K4H3I (Pm-3m)
functional: PBEsol
electron band mass: 0.55 m_0

wurtzite boron nitride, pressure: 10 GPa
functional: WC
electron band mass: 0.40 m_0